Simulation summary

SnCuHf (Pnma)
functional: DFT (r2SCAN)
reflectance at 589 nm: 47.41 %
real part of the complex refractive index at 589 nm: 3.442
k at 589 nm: 2.539
real part of the complex refractive index at 193 nm: 1.579
k at 193 nm: 2.557